formula & system & theory & remark & doping-induced shift of the lowest VBM-derived level [eV] & spectral weight (SW) of the lowest of the levels split from the top of the valence band [%] & energy shift upon doping of the second-lowest component of the split valence band maximum [eV] & spectral weight of the second-lowest sublevel of the split valence band edge [%] \\
\hline
AlAs (space group F-43m) doped with Si to 1.4×10²¹ cm⁻³ (6.25% substitution of As) & without spin-orbit coupling, periodic arrangement of neutral dopant atoms, undoped bulk r2SCAN cell dimensions & TASK on r2SCAN geometries & not checked against measurements & -0.506 & 15 & 0.282 & 84 \\